Simulation summary

Q: What does r2SCAN+rVV10 give for the etch step (*Si)2GeCl2 → the surface without it + GeCl2(g) (GeCl2 leaving; once the site has reacted with 1 Cl2) on Si$_{0.5}$Ge$_{0.5}$(100)-(2×1) with its dimer atoms each bearing one Cl (four-coordinate germanium site, initial bond distances 2.14 and 2.24 Å to chlorine, 2.37 and 2.46 Å to silicon, 1.22 nm² cell) (remark: this method missed its lab check on barriers; a lower path may exist; includes the strain of a crowded layer; one random arrangement of the alloy)?
A: The barrier height is 1.40 eV and the transition-state energy relative to the adsorbed products is 0.59 eV.

Q: What does rev-vdW-DF2 give for the reaction Al(N(CH3)2)2(EtCp)* → Al(N(CH3)2)2* + (EtCp)* on Al/Ni-terminated NiAl(110) (remark: this method missed its lab check; an earlier saddle may be higher)?
A: The forward activation barrier from the adsorbed reactant is 0.66 eV and the apparent activation barrier, referenced to the gas-phase reactant is -1.92 eV.

Q: What does HSE06 ΔSCF on r2SCAN+rVV10 geometries give for an F atom (bonded to Si of the surface) of reacted hexafluorobutadiene (split into C5H3F5 (with CH3 from the slab, with no bond to the surface) and F (on Si)) on amorphous SiO$_2$ with 4.1 Si-CH$_3$ groups/nm² (adsorbed at a surface density of 0.69 × 10¹⁴ per cm²) (remark: its lab check passed, but had no case like this; one small patch, and a learned potential made the glass; other products may be lower)?
A: The F 1s binding energy (referenced to the vacuum level of the adsorbate-free surface, calibrated to one measured line) is 692.31 eV.

Q: What does PBE0-D3(BJ)//ωB97X-D3(BJ) give for the gas-phase dissociation AlCpCl2 → AlCpCl + Cl (remark: not checked against measurements)?
A: The 0 K bond dissociation energy is 4.72 eV.

Task: estimate the r2SCAN-D4//ωB97X-D3(BJ) result for ZrCl$_4$ + Si$_2$H$_6$ → ZrHCl$_3$ + SiH$_3$SiH$_2$Cl (gas-phase ligand exchange) (remark: not checked against measurements).
Answer: H(products) − H(reactants) at 298 K 121.2 kJ/mol

Q: What does HSE give for the Ta$_{B}$ defect in c-BP (remark: spin-orbit coupling matters here, and is left out; less sure for a partly filled d or f shell; a charge may not be stable)?
A: The (+2/+1) charge transition level above the VBM is 0.58 eV, the (+2/+1) charge transition level below the CBM is 1.38 eV, the (+1/0) charge transition level above the VBM is 0.69 eV and the (+1/0) charge transition level below the CBM is 1.27 eV.

Task: estimate the optB88-vdW//rev-vdW-DF2 result for MoH2Cp adsorbed on Mo(111) (remark: the same calculation in rev-vdW-DF2 missed its lab check).
Answer: formation energy E$_f$ with respect to solid molybdenum and gaseous CH$_4$ and H$_2$ 2.53 eV

Q: What does transition-state theory on r2SCAN+rVV10 give for the reaction Mo(PhEt)2 → C16H19Mo* + H* (by C-H scission, on the surface's metal atoms; Mo(PhEt)2 = bis(ethylbenzene)molybdenum) at a full inhibitor layer of butanethiol (bound by BuSH → C4H9S* + ½ H2; 5.6 per nm²) on clean (100) surface of TiN (A = 1.78 nm², P = 10 Pa) (remark: not checked against measurements; a structure isn't fully relaxed; from a constrained structure, not a true saddle; its electronic state is in doubt; the final products' energy is unknown; the inhibitors move aside, over an unknown barrier; the reference layer relaxed to a lower form; with estimated vibrations)?
A: The common logarithm of the net per-site reaction rate in s⁻¹ at 150 °C, competition from other reactions ignored is -48.4, the common logarithm of the net per-site reaction rate in s⁻¹ at 250 °C, competition from other reactions ignored is -39.5 and the common logarithm of the net per-site reaction rate in s⁻¹ at 350 °C, competition from other reactions ignored is -33.4.

Task: estimate the ωB97M-V//ωB97X-D3(BJ) result for Ta–Br bond cleavage on electron attachment to gas-phase TaBr giving Br⁻ and neutral Ta (remark: not checked against measurements; a ground state's spin is unsure; an atom's spin-orbit lowering may be too small).
Answer: thermochemical reaction threshold ΔE(0 K) 0.25 eV

Task: estimate the optB88-vdW//rev-vdW-DF2 result for Ir(CH$_2$CHCCH$_2$)(a) → Ir(a) + CH$_2$CHCCH$_2$(a) on the (211) face of iridium (remark: this method puts whole depositions too far uphill).
Answer: energy change of the surface reaction, each species adsorbed on its own 0.02 eV

Q: What does ωB97M-V//ωB97X-D3(BJ) give for the gas-phase dissociative ionization e⁻ + BH(PH3) → BH⁺ + PH3 + 2 e⁻ (remark: not checked against measurements)?
A: The thermochemical reaction threshold ΔE(0 K) is 10.47 eV.

Q: What does HSE06 on r2SCAN+rVV10 geometries give for polar orthorhombic (Pca21) HfO2 with Ca on 3.12% of the cation sites and compensating vacancies on 1.56% of the O sites ((111) film at +1% biaxial strain, one quasi-random Hf31CaO63 cell, uniform polarization reversal with oxygen crossing the cation planes, through Pbcm) (remark: not checked against measurements)?
A: The polarization switching barrier is 193.9 meV per formula unit.

Task: estimate the RPBE on r2SCAN+rVV10 geometries result for isolated Cu atom on suspended pristine single-layer h-BN (remark: the same calculation in r2SCAN+rVV10 missed its lab check).
Answer: E$_{sheet}$ + E$_{free}$ atom − E$_{sheet}$+atom at the most stable site -0.12 eV and E$_{TS}$ (through-sheet penetration, free atom = 0) 6.42 eV

Q: What does rev-vdW-DF2 give for Si-terminated HfSi(210) (lattice constants b < c < a) with adsorbed SiBr$_2$I$_2$ (remark: this method missed its lab check; an adsorbate has partly split; some starts fell apart, so it may be short-lived)?
A: The E$_{ad}$ (negative = bound) is -3.22 eV and the formation energy referenced to gas-phase HBr, SiH$_4$, HI and H$_2$ is -6.04 eV.

Task: estimate the PBEsol on r2SCAN+rVV10 geometries result for a polar o-phase (Pca21) ZrO$_2$ (001) film with 8 layers of metal ions and vacuum on both sides (polar c axis, 2 O replaced by 2 F apiece on each surface per 27 Å² cell, faces labeled by the as-cut polarization) (remark: not checked against measurements).
Answer: ΔE$_{bulk}$ of the parent phase relative to the m-phase (P21/c) 52.3 meV per cation

Q: What does HSE06 (partly with r2SCAN force constants) + T-matrix and Boltzmann transport give for the Au$_{In}$ defect in ZnInGaO$_4$ [R3m] (ordered host, defect charge +2, carrier scattering of phonons omitted, direction-averaged) (remark: the same calculation in r2SCAN missed its lab check on dopants that give free carriers; the defect's scattering is probably a little low; the change in the bonds probably reaches beyond the atoms calculated; the real, disordered material conducts heat much less well)?
A: The lattice contribution to the thermal conductivity at 300 K with 1 × 10¹⁷ defects per cm³ is 25.4 W m⁻¹ K⁻¹, the lattice thermal conductivity κ$_L$ (300 K, 1e18 defects/cm³) is 25.3 W m⁻¹ K⁻¹, the lattice heat conductivity for 1 × 10¹⁹ defects per cubic centimeter at 300 K is 24.8 W m⁻¹ K⁻¹, the lattice thermal conductivity (LTC) with 1 × 10^20 defects/cm^3 at T = 300 K is 21.2 W m⁻¹ K⁻¹ and the κ$_L$ at 300 K with 1 × 10²¹ defects/cm³ is 12.5 W m⁻¹ K⁻¹.

Task: estimate the scalar-relativistic ωB97M-V result for the vanadium–cobalt neutral-atom pair in isolation (lowest-energy electronic solution found, vs. two non-interacting atoms) (remark: not checked against measurements).
Answer: V(r = 1.1 Å) 30.98 eV, V(r = 1.2 Å) 16.66 eV, V(r = 1.3 Å) 8.520 eV, V(r = 1.4 Å) 4.143 eV, V(r = 1.5 Å) 1.923 eV and V(r = 1.6 Å) 0.877 eV

Q: What does ωB97M-V//ωB97X-D3(BJ) give for gaseous PHF (name: fluorohydridophosphorus)?
A: The P 3p contribution to the orbital from which the electron is removed in vertical ionisation is 89 %, the F 2p contribution to the orbital from which the electron is removed in vertical ionisation is 10 % and the √⟨r²⟩ of the orbital emptied upon vertical ionization is 1.4 angstrom.

Q: What does HSE06-D3(BJ)//r2SCAN+rVV10 give for the reaction NH2* + BuSH → SBu* + NH3 (BuSH = butanethiol) on amorphous Si3N4 with 4.3 NH2 and 4.3 NH per nm² (1.16 nm² cell) (remark: not checked against measurements; its edge-sharing tetrahedra may be unusually reactive; one patch of a glass that a learned potential made; the slab has a lower form)?
A: The reaction energy from the separated reactants to the adsorbed products is -0.90 eV, the reaction energy from the separated reactants to the separated products is -0.34 eV, the net reaction energy with reactants and products at infinite separation and the surface annealed is -0.46 eV and the by-product desorption energy is 0.56 eV.

Q: What does r2SCAN+rVV10 give for the Si$_{i}$ defect in ordered In$_{0.75}$Al$_{0.25}$As [P$\bar{4}$3m] (atomically ordered alloy) (remark: the guest may have taken a host atom's site)?
A: The nearest-neighbor Si-As distance (charge state +4) is 2.37 angstrom.

Task: estimate the ωB97M-V//ωB97X-D3(BJ) result for the gas-phase reaction OsO$_2$⁻ → OsO⁻ + O (remark: not checked against measurements).
Answer: E$_{diss}$ at 0 K 7.18 eV

Task: estimate the r2SCAN+rVV10 result for H$_2$Se/Co(0001), clean surface (molecularly adsorbed at 1.19 per nm²) (remark: a lower site may have been missed; at best metastable, as a reacted form is lower in r2SCAN+rVV10).
Answer: total Bader charge summed over the adsorbate atoms, net of nuclear charge -0.02 e, adsorption-induced work function change -0.94 eV and absolute value of the Hirshfeld magnetic moment on the adsorbate 0.02 μB

Task: estimate the r2SCAN with HSE06 band edges result for the N$_{i}$ defect in bixbyite Y$_2$O$_3$ (each chemical potential set to the energy per atom of the pure element) (remark: a lower state may be missing; not checked against measurements).
Answer: defect formation enthalpy with the Fermi energy at midgap 3.80 eV and equilibrium charge state for a mid-gap Fermi level 0.00 e

Q: What does detailed balance with unit sticking on optB88-vdW//rev-vdW-DF2 give for SiH$_2$I$_2$ on Cu(111) (remark: the same calculation in rev-vdW-DF2 missed its lab check on binding energies; an adsorbate has partly split; some starts fell apart, so it may be short-lived)?
A: The lg(k$_{des}$/s⁻¹) at T = 200 °C is -4.9, the lg(k$_{des}$/s⁻¹) at T = 300 °C is -1.2 and the lg(k$_{des}$/s⁻¹) at T = 400 °C is 1.3.